{"formula": "SnGaCo(01-18) surface", "sg": "R-3m, no. 166", "case": "spin polarization neglected", "xc": "r2SCAN meta-GGA", "work function [eV]": 4.5}
{"formula": "Cu6La2Ca(30-32) surface", "sg": "P6/mmm, no. 191", "xc": "r2SCAN meta-GGA", "work function [eV]": 3.0}